Crystal; System; Method; Remark; Fermi-level-independent charge state within the band gap of Si [e]
an O vacancy near the interface of HfO2/SiO2 on Si(110); 1.2 Å into the amorphous SiO2 from interface 1, the upper (110) face of Si against SiO2, at a site bonded to 2 Si; HISS; "one site in one model; shallow levels aren't counted; the defect moves or rebonds away from this site"; 0.00